Calculated properties

| Compound | Symmetry | Case | Functional | Remark | Result |
|---|---|---|---|---|---|
| ZrCuSi2 | #129 | -2% (001) biaxial strain | GGA-PBEsol | - | DOS within ~0.2 eV of E_F 0.367 states/eV per atom; E_strained − E_unstrained 10.11 meV atom⁻¹; half-trace of the in-plane stress tensor (compression negative) -5.567 GPa |
| AgMnO2 | #63 | +2% (001) biaxial strain | MACE-MPA-0 (machine-learned potential) | - | E_strained − E_unstrained 6.103 meV atom⁻¹; half-trace of the in-plane stress tensor (compression negative) 3.510 GPa |
| Fe | #225 | - | GGA-PBE | - | DOS within ~0.2 eV of E_F 1.551 states/eV per atom; average Fermi velocity 3.876 10⁵ m/s |
| ordered Mg0.5Zn0.5O | #160 | - | PET-OMat-S+D3(BJ) (machine-learned potential) | - | atomic volume 12 Å³ per atom |
| GdYN2 | #123 | - | LAK | - | maximum spin magnetic moment on a single atom 6.724 Bohr magnetons |
| BaSrZr2O6 | Amm2 | - | SevenNet-0+D3(BJ) (machine-learned potential) | - | atomic volume 15 Å³ per atom |
| NaMn2InTe4 | #121 | ε_[110] = +4.5%, uniaxial | GGA-PBE | - | mean strain normal to the load axis -1.805 % |
| ordered Sc0.875In0.125N | #12 | - | GGA-PBE | - | atomic volume 12 Å³ per atom |
| MgCd2ZnS4 | P3m1 | - | mBJ | - | electron effective mass m* 0.30 m0 |
| SnCdSeTe | Pm | - | DFT-LDA | doubtful: it includes the strain energy of another functional's geometry | formation energy per atom -0.3 eV atom⁻¹ |
| ordered Cd0.5Hg0.5Se | #115 | - | GGA-PBE | - | atomic volume 30 Å³ per atom |
| Ag2La2Si3O10 | #139 | - | MACE-MPA-0 (machine-learned potential) | - | formation energy per atom -2.5 eV atom⁻¹ |